PW6B95-D3(BJ)//ωB97X-D3(BJ) gives the gas-phase silylation V(N(CH3)2)4 + SiH4 → V(N(CH3)2)3(SiH3) + HN(CH3)2 (remark: not checked against measurements) a ΔH‡(298 K) relative to separated reactants on the doublet surface of 133.1 kJ mol⁻¹.

PW6B95-D3(BJ)//ωB97X-D3(BJ) predicts that the vapor-phase conversion of WBr5 and SiH(CH3)3 into WHBr4 and SiBr(CH3)3 by exchange of ligands (remark: not checked against measurements; strong spin-orbit coupling is left out) has a ΔH‡(298 K) relative to separated reactants on the doublet surface of 11.9 kJ mol⁻¹.

PBE0-D3(BJ)//ωB97X-D3(BJ) predicts that the vapor-phase conversion of GaH2F and SiH4 into GaH3 and SiH3F by exchange of ligands (remark: not checked against measurements) has an activation enthalpy ΔH‡ at 298 K for the singlet pathway from isolated reactants of 15.8 kJ mol⁻¹.

PBE0-D3(BJ)//ωB97X-D3(BJ) gives the gas-phase reaction RuOF4 + HN(CH3)2 → RuO(N(CH3)2)F3 + HF (remark: the same calculation in ωB97M-V missed its lab check on activation energies) an activation enthalpy ΔH‡ at 298 K for the singlet pathway from isolated reactants of -64.7 kJ mol⁻¹.